{"compound": "N at the coincidence interface of Rh(111) with N-terminated TiN(111)", "system": "most stable site, one solute atom per 1.00 nm², matched at 16:13 surface cells, rotated by 13.9°, TiN strained by -0.4% and -0.4%", "method": "r2SCAN", "remark": "an idealized interface, with no sites tried inside the TiN", "shortest N-Rh distance from the solute [Å]": 1.95, "Bader charge on the N solute atom [e]": -0.85, "site volume of the N solute from Voronoi tessellation [Å3]": 10.5}
{"compound": "nitrogen at the coincidence-lattice interface of rhodium (111) with the oxygen-terminated (0001) face of α-quartz SiO2", "system": "site of lowest segregation energy, one solute atom per 0.81 nm², near-coincidence match of 13:4 surface cells, in-plane rotation 13.9°, misfit accommodated by straining SiO2 -1.5% and -1.5%", "method": "r2SCAN", "remark": "an idealized interface, with no sites tried inside the SiO2", "shortest N-Rh distance from the solute [Å]": 1.86, "Bader charge on the N solute atom [e]": -0.65, "site volume of the N solute from Voronoi tessellation [Å3]": 12.7}